Calculated properties

| formula | system | theory | remark | result |
|---|---|---|---|---|
| Ru(0001) (clean surface) | ordered monolayer of the alkyne C14H26 (R-C≡CH → RCC* + ½ H2, R = dodecyl), 3.97 × 10¹⁴ molecules/cm², 1 per cell | BEEF-vdW on rev-vdW-DF2 geometries | this kind of calculation missed its lab check; such changes were mostly too negative | change in work function on coating -1.13 eV |
| thermal atomic layer deposition of Ir on the (211) face of iridium by successive exposures to dicarbonyl(cyclopentadienyl)iridium(I), O2 and H2 | doses: 10 Pa for 2 s then 100 Pa for 10 s then 100 Pa for 10 s, with 5 s purges | a mean-field microkinetic model on optB88-vdW//rev-vdW-DF2 (worse than guessing on published processes) | this model missed its lab check; every site acts as a step edge in the model; the precursor already loosens a ligand as it lands; the model has no sink for the precursor's carbon, so any that stays limits growth; self-limited growth | net Ir growth per cycle (100 °C) 1.7 atoms/nm²; net Ir growth per cycle (200 °C) 5.9 atoms/nm²; net Ir growth per cycle (300 °C) 12 atoms/nm² |
| one iridium atom adsorbed on the bare (0001) face of β-phase Si3N4 | - | PBEsol | the same calculation in r2SCAN+rVV10 missed its lab check on metal adatoms; the surface is metastable, as it has a lower form | adsorption energy from the free atom (negative if bound) -6.865 eV |
| gaseous AlH(OH)2 | name: hydridodihydroxoaluminium | CCSD(T)//ωB97X-D3(BJ) | not checked against measurements; a structure keeps a stray imaginary mode | adiabatic ionization energy 10.80 eV |